Computed values

[GGA-PBEsol] RbCs2P (Fm-3m) (remark: doubtful): static dielectric constant = 26.9
[GGA-PBEsol] ZnGa2S2Te2 (C2) (remark: doubtful): static dielectric constant = 12.0